r2SCAN+rVV10 predicts that orthorhombic LiBa₂UTe₅ (space group Cmc2₁) has a zz component of the Li electric-field-gradient tensor in its principal axis system of 0.109 ×10²¹ V/m², a Li quadrupolar asymmetry parameter ηQ of 0.57, a size of the Li NMR quadrupolar coupling CQ of 0.105 MHz and a highest ν_NQR(Li) of 0.055 MHz.
r2SCAN predicts that orthorhombic SrCaAg₂ (space group Amm2) has a zz component of the Sr electric-field-gradient tensor in its principal axis system of 0.66 ×10²¹ V/m², a Sr quadrupolar asymmetry parameter ηQ of 0.95, a size of the Sr NMR quadrupolar coupling CQ of 4.88 MHz, a highest ν_NQR(Sr) of 0.750 MHz, a zz component of the Ca electric-field-gradient tensor in its principal axis system of 0.68 ×10²¹ V/m² and a Ca quadrupolar asymmetry parameter ηQ of 0.51.